Task: estimate the GLLB-SC result for ordered Ba0.75Ca0.25Te (space group Cmmm, No. 65).
Answer: hole conductivity effective mass (directional harmonic mean) 0.437 m₀

Task: estimate the r2SCAN meta-GGA result for InGaSSe (space group P63mc).
Answer: hole conductivity effective mass (directional harmonic mean) 0.419 m₀

Q: What does r2SCAN meta-GGA give for Fr2K4I4BrCl (space group Cm, No. 8) (remark: doubtful)?
A: The hole conductivity effective mass (directional harmonic mean) is 1.969 m₀.

Q: What does DFT (PBEsol) give for K2PdH2 (space group I4/mmm, No. 139)?
A: The hole conductivity effective mass (directional harmonic mean) is 1.094 m₀, the G_H is 11.03 GPa, the modulus of elasticity (Hill average) is 27.93 GPa, the elastic stiffness coefficient c11 is 34.40 GPa and the elastic stiffness coefficient c12 is 16.14 GPa.

Task: estimate the DFT-LDA result for Sn2Bi2Te5 (space group P-3m1).
Answer: hole conductivity effective mass (directional harmonic mean) 0.157 m₀, G_H 27.59 GPa, modulus of elasticity (Hill average) 68.01 GPa, elastic stiffness coefficient c11 85.02 GPa and elastic stiffness coefficient c12 20.11 GPa

Task: estimate the BEEF-vdW result for LiNbIrGa (space group F-43m, No. 216).
Answer: hole conductivity effective mass (directional harmonic mean) 0.251 m₀

Q: What does r2SCAN meta-GGA give for CrAlF6 (space group R-3, No. 148) (remark: doubtful)?
A: The hole conductivity effective mass (directional harmonic mean) is 5.414 m₀.

Q: What does DFT (PBEsol) give for GaAl2As2Bi (space group I-4m2, No. 119) (remark: doubtful: the gap is so narrow that the bands may be inverted)?
A: The hole conductivity effective mass (directional harmonic mean) is 0.048 m₀.

Task: estimate the r2SCAN meta-GGA result for KLiWO4 (space group I-4) (remark: doubtful).
Answer: hole conductivity effective mass (directional harmonic mean) 6.505 m₀

Task: estimate the r2SCAN meta-GGA result for tribarium diantimonide (space group P-3m1, No. 164).
Answer: hole conductivity effective mass (directional harmonic mean) 0.315 m₀

Q: What does DFT-LDA give for HfZr2O6 (space group P-31m)?
A: The hole conductivity effective mass (directional harmonic mean) is 1.048 m₀.

Task: estimate the rev-vdW-DF2 result for K2CdSiSe4 (space group I-4, No. 82) (remark: doubtful).
Answer: hole conductivity effective mass (directional harmonic mean) 1.411 m₀

Task: estimate the rVV10 result for GdHBr2 (space group P63/mmc, No. 194).
Answer: hole conductivity effective mass (directional harmonic mean) 0.809 m₀, G_H 17.92 GPa, modulus of elasticity (Hill average) 44.96 GPa, elastic stiffness coefficient c11 92.04 GPa, elastic stiffness coefficient c12 23.81 GPa and elastic stiffness coefficient c13 10.46 GPa

Task: estimate the DFT (PBEsol) result for CaP2N4 (space group Cc, No. 9).
Answer: hole conductivity effective mass (directional harmonic mean) 1.243 m₀, G_H 65.80 GPa, modulus of elasticity (Hill average) 165.4 GPa, Poisson's ratio (Hill) 0.257, longitudinal wave velocity of the polycrystalline aggregate 7.885 km/s and polycrystalline shear wave velocity 4.509 km/s

Q: What does r2SCAN meta-GGA give for MgLi2SiSe4 (space group Pmn21) (remark: doubtful)?
A: The hole conductivity effective mass (directional harmonic mean) is 1.263 m₀.

Q: What does r2SCAN meta-GGA give for Li2Be2PSb (space group P4mm, No. 99)?
A: The hole conductivity effective mass (directional harmonic mean) is 0.281 m₀.

Q: What does TASK give for titanium orthosilicate (space group P2/c, No. 13) (remark: doubtful)?
A: The hole conductivity effective mass (directional harmonic mean) is 1.764 m₀.

Task: estimate the optB86b-vdW result for Cd3MoN4 (space group Pmn21, No. 31) (remark: doubtful).
Answer: hole conductivity effective mass (directional harmonic mean) 1.369 m₀

Q: What does DFT (PBEsol) give for lithium hexafluoroniobate (space group C2/m, No. 12) (remark: doubtful)?
A: The hole conductivity effective mass (directional harmonic mean) is 4.093 m₀.

Q: What does r2SCAN meta-GGA give for Ca4PBiO (space group I4mm, No. 107)?
A: The hole conductivity effective mass (directional harmonic mean) is 0.332 m₀.

Q: What does r2SCAN+D3(BJ) give for diphosphorus trisulfide (space group Pnma, No. 62)?
A: The hole conductivity effective mass (directional harmonic mean) is 0.622 m₀.

Task: estimate the r2SCAN meta-GGA result for ScAlO3 (space group P21/m).
Answer: hole conductivity effective mass (directional harmonic mean) 2.218 m₀, G_H 77.44 GPa, modulus of elasticity (Hill average) 200.2 GPa, Poisson's ratio (Hill) 0.293 and longitudinal wave velocity of the polycrystalline aggregate 8.879 km/s
Experiment gives ScAlO3 (perovskite, Pnma) a shear modulus of 140 GPa (isotropic aggregate) and a longitudinal speed of sound of 10.08 km/s (isotropic aggregate value).

Q: What does BEEF-vdW give for SnBeSeTe (space group P63mc)?
A: The hole conductivity effective mass (directional harmonic mean) is 0.376 m₀, the G_H is 10.38 GPa, the modulus of elasticity (Hill average) is 25.78 GPa, the elastic stiffness coefficient c11 is 79.52 GPa and the elastic stiffness coefficient c12 is 18.59 GPa.

Task: estimate the r2SCAN meta-GGA result for Li2BaSrSb2 (space group P-3m1, No. 164).
Answer: hole conductivity effective mass (directional harmonic mean) 0.235 m₀

Task: estimate the PBEsol+D3 result for AlB4N5 (space group I-4, No. 82).
Answer: hole conductivity effective mass (directional harmonic mean) 0.595 m₀

Q: What does DFT (PBEsol) give for CaSiPAs (space group I212121)?
A: The hole conductivity effective mass (directional harmonic mean) is 0.315 m₀.

Task: estimate the DFT (PBEsol) result for LiLaNBr (space group R3m, No. 160).
Answer: hole conductivity effective mass (directional harmonic mean) 1.291 m₀, G_H 14.67 GPa, modulus of elasticity (Hill average) 39.91 GPa, elastic stiffness coefficient c11 85.41 GPa and elastic stiffness coefficient c12 46.65 GPa

Task: estimate the r2SCAN meta-GGA result for Mg2Sc2MoWO8 (space group C2/m) (remark: not the ground state; doubtful).
Answer: hole conductivity effective mass (directional harmonic mean) 1.587 m₀

Q: What does DFT-LDA give for GaAl5N5P (space group R3, No. 146)?
A: The hole conductivity effective mass (directional harmonic mean) is 0.792 m₀.

Task: estimate the r2SCAN meta-GGA result for K6B2Sb2AsP (space group P1, No. 1).
Answer: hole conductivity effective mass (directional harmonic mean) 1.050 m₀, highest Γ-point phonon frequency of the simulation cell 1042 1/cm and alloy formation enthalpy from the P1 parent compounds K6B2AsP3 and K6B2Sb3As -2.006 meV atom⁻¹

Q: What does DFT-LDA give for PbZn4SeTe4 (space group R3m, No. 160)?
A: The hole conductivity effective mass (directional harmonic mean) is 0.332 m₀.

Q: What does r2SCAN meta-GGA give for CsAsO3 (space group Pmmn) (remark: doubtful)?
A: The hole conductivity effective mass (directional harmonic mean) is 3.447 m₀.